DFT results

Formula, Symmetry, Functional, Formation energy per atom [eV atom⁻¹]
KNaCaSiO4, I-4, r²SCAN, -2.70
BPH3F5, "R3m, no. 160", r2SCAN+D4, -1.91